Computed values

tetragonal BaMn2Sb2 (I4/mmm) was studied in r2SCAN, where its conduction-band effective mass equals 0.37 m0.

orthorhombic ZrSF (Pmmn) was studied in r2SCAN+rVV10, where its total magnetic moment per atom equals 0.00 μ_B/atom.

monoclinic SrSbIF5 (P21/c) was studied in r2SCAN+rVV10, where its E_form equals -2.84 eV per atom.

Within PBEsol, SrSbH (P4/nmm) is found to have a total magnetic moment per atom of 0.00 μ_B/atom.

Ag2SrSiSe4 (I222) was studied in r2SCAN, where its mass per unit volume equals 5.34 g/cm³, its energy relative to competing phases equals -21 meV atom⁻¹ and its cohesive energy of the solid equals 3.66 eV per atom.

tetragonal Cd5SbTe4 (I-4m2) was studied in r2SCAN+rVV10, where its max. atomic moment equals 0.13 Bohr magnetons, its magnetic polarization J equals 0.01 T, its magnitude of the spin polarisation of the Fermi-level density of states equals 0.0 % and its energy change from FM to the most stable non-FM ordering equals 11 meV per magnetic atom.

LuCu (Pm-3m) was studied in r2SCAN, where its mass per unit volume equals 10.42 g/cm³, its energy relative to competing phases equals -49 meV atom⁻¹, its cohesive energy of the solid equals 4.39 eV per atom and its D(EF) equals 0.47 per eV per atom.

RbNF6 (R-3) was studied in r2SCAN+rVV10, where its mass per unit volume equals 3.44 g/cm³, its energy relative to competing phases equals 239 meV atom⁻¹ and its cohesive energy of the solid equals 2.22 eV per atom.

Within r2SCAN+rVV10, trigonal K2Mg2Si2O7 (P-31m) is found to have a mass per unit volume of 3.36 g/cm³, an energy relative to competing phases of -4 meV atom⁻¹ and a cohesive energy of the solid of 5.58 eV per atom.

trigonal Li2HfN2 (P-3m1) was studied in r2SCAN, of the electrons alone, where its refr. index equals 2.536 and its birefringence Δn equals 0.495.

rhombohedral NaSbP2S6 (R3) was studied in r2SCANh, where its total magnetic moment per atom equals 0.00 μ_B/atom.

tetragonal Hf2TiSiO8 (I-4) was studied in r2SCAN+rVV10, where its E_form equals -3.54 eV per atom.

Within PBE, from the optical spectrum, tetragonal Mg6Pd (I4/mmm) (wavelength: 532, thickness: 10) is found to have an ωp,intra of 7.08 eV.

Within r2SCAN, cubic LiCaAu2 (Fm-3m) is found to have a total magnetic moment per atom of 0.00 μ_B/atom.

Within HSE06, hexagonal MoSe2 (P63/mmc) is found to have an assured hole DOS mass mdh calculated with the HSE06 hybrid functional of 0.80 m0 and a HSE06 mean in-plane hole mass of 0.64 m0.

L21 Cu2ZnAl (Fm-3m) was studied in PBEsol, where its logarithmic average phonon frequency ω_log equals 13.1 meV and its electron–phonon coupling constant times mean square phonon energy equals 101 meV².

Within r2SCAN+rVV10, hexagonal NiTl (P6/mmm) is found to have a degree of current spin polarization (negative when minority-spin dominated) of 0.0 %, a square root of the Fermi-surface average of v_F² of 5.94 10⁵ m/s, a smallest principal plasma frequency of 3.06 eV, a resistivity scaling figure of merit ρ0 × λ of 13.2 10⁻¹⁶ Ω m², a resistivity × electron MFP, best axis of 6.3 10⁻¹⁶ Ω m² and a ρλ figure of merit along the least favorable axis of 29.1 10⁻¹⁶ Ω m².

tetragonal Rb2ZnTiO4 (I-4) was studied in r2SCAN, where its atomic volume equals 17.2 Å^3/atom.

Within r2SCAN, tetragonal RuGaAl (P4/nmm) is found to have an atomic volume of 13.8 Å^3/atom.

Within PBEsol, quasi-harmonic to first order, rhombohedral Zr6N (R-3) is found to have a mean linear thermal expansivity at 300 K calculated with the PBEsol functional of 6.3 ppm/°C, a linear thermal expansivity α averaged from 300 K to 1000 K using the PBEsol functional of 7.0 ppm/°C, an average Grüneisen parameter at 300 K (PBEsol) of 1.12 and an αV BT (300 K, PBEsol) of 2.17 MPa/K.

cubic Sc2Ru6C (Fm-3m) was studied in r2SCAN, where its α_sol (flat surface) equals 35 %, its negative of the ratio of the real to the imaginary part of the permittivity at 633 nm equals 0.00, its 633 nm reflectivity equals 58 %, its daylight transmittance at a film thickness of 10 nm equals 19 %, its variation of reflectance R with polarisation at 633 nm equals 0 points and its mean interband contribution to Im ε between 800 and 2500 nm equals 57.9.

Within vdW-DF3-opt2, TaSeS2 (P21/m) is found to have a mass per unit volume of 7.08 g/cm³, an energy relative to competing phases of 38 meV atom⁻¹ and a D(EF) of 0.25 per eV per atom.

monoclinic Mg4Tl3Ge4 (C2/m) was studied in r2SCAN, where its atomic volume equals 23.3 Å^3/atom.

Within r2SCAN, orthorhombic Ca2ZnP2 (Pmmn) is found to have an atomic volume of 22.0 Å^3/atom.